{"compound": "Ga1 Mg6 Sn1", "space_group": "Amm2, no. 38", "method": "DFT-HSE06", "calculated band gap [eV]": 0.00}
{"compound": "ScAl5N6", "space_group": "P3m1", "system": "-3% biaxial strain in the (0001) plane", "method": "DFT-HSE06", "calculated band gap [eV]": 4.12}